Calculated properties

formula	symmetry	functional	remark	result
CaCd3Zn2O6	P3m1, trigonal	MACE-MPA-0 (machine-learned potential)	-	G_VRH 21.03 GPa; polycrystalline Young's modulus (Hill) 58.61 GPa; elastic constant C11 119.2 GPa; elastic constant C12 74.29 GPa; elastic constant C13 75.29 GPa; elastic constant C33 143.3 GPa
GeSi5N8	I-4	PET-OMat-S (machine-learned potential)	without LO-TO splitting	highest Γ-point phonon frequency 921 1/cm